Calculated properties

At the transition-state theory on r²SCAN+rVV10 level, the reaction Mo(cht)(CO)3 → C10H7MoO3* + H* (by C-H scission, on the surface's metal atoms; Mo(cht)(CO)3 = tricarbonyl(cycloheptatriene)molybdenum) on bare TiN(100) surface (in-plane cell area 1.16 nm², pressure of the gas 10 Pa) (remark: this method missed its lab check on sticking probabilities; assumes that the H is carried off; the adsorbed molecule has a nearly broken bond; with estimated vibrations) shows a log10 of the net rate per site in s⁻¹ at 150 °C, for this reaction in the absence of competing ones of -6.0, a log10 of the net rate per site in s⁻¹ at 250 °C, for this reaction in the absence of competing ones of -2.5, a log10 of the net rate per site in s⁻¹ at 350 °C, for this reaction in the absence of competing ones of -0.1 and a log10 of the net rate per site in s⁻¹ at 450 °C, for this reaction in the absence of competing ones of 1.5. At the transition-state theory on r²SCAN+rVV10 level, the reaction Ru(EtCp)(NC4H4) → Ru(EtCp)* + NC4H4* (Ru(EtCp)(NC4H4) = (ethylcyclopentadienyl)(pyrrolyl)ruthenium) on clean W(110) (in-plane cell area 1.13 nm², pressure of the gas 10 Pa) (remark: this method missed its lab check on sticking probabilities; a higher saddle may lie on the way; crowded by its periodic images; the adsorbed molecule has a nearly broken bond; the product can fall back, so it assumes a further step that takes 1 s) shows a log10 of the net rate per site in s⁻¹ at 150 °C, for this reaction in the absence of competing ones of -4.9, a log10 of the net rate per site in s⁻¹ at 250 °C, for this reaction in the absence of competing ones of -3.9, a log10 of the net rate per site in s⁻¹ at 350 °C, for this reaction in the absence of competing ones of -3.3 and a log10 of the net rate per site in s⁻¹ at 450 °C, for this reaction in the absence of competing ones of -2.9. According to transition-state theory on HSE06-D3(BJ)//r²SCAN+rVV10, the reaction N-H* + MoO2Cl2 → N-MoO2Cl* + HCl at a full inhibitor layer of benzoic acid (bound by PhCOOH + NH2* → C7H5O2* + NH3; 4.3 per nm²) on a-Si3N4 with an areal density of 4.3 per nm² for NH2 and 4.3 per nm² for NH (in-plane cell area 1.16 nm², pressure of the gas 10 Pa) (remark: not checked against measurements; an unconfirmed saddle; its edge-sharing tetrahedra may be unusually reactive; one patch of a glass that a learned potential made; the slab has a lower form; with estimated vibrations) has a log10 of the net rate per site in s⁻¹ at 250 °C, for this reaction in the absence of competing ones of -19.3, a log10 of the net rate per site in s⁻¹ at 400 °C, for this reaction in the absence of competing ones of -15.1 and a log10 of the net rate per site in s⁻¹ at 550 °C, for this reaction in the absence of competing ones of -12.3. At the transition-state theory on r²SCAN+rVV10 level, the reaction O-H* + Ru(tmm)(CO)3 → O-Ru(CO)3(tmm·H)* (Ru(tmm)(CO)3 = tricarbonyl(trimethylenemethane)ruthenium) at a full inhibitor layer of ethanol (bound by EtOH + OH* → C2H5O* + H2O; 5.4 per nm²) on amorphous Al2O3 with 7.2 OH per nm² (1.11 nm² cell, gas at 10 Pa) (remark: not checked against measurements; from a constrained structure, not a true saddle; one patch of a glass that a learned potential made; the final products' energy is unknown; the slab has a lower form; with estimated vibrations) shows a log10 of the net rate per site in s⁻¹ at 150 °C, for this reaction in the absence of competing ones of -48.4, a log10 of the net rate per site in s⁻¹ at 250 °C, for this reaction in the absence of competing ones of -39.5 and a log10 of the net rate per site in s⁻¹ at 350 °C, for this reaction in the absence of competing ones of -33.4.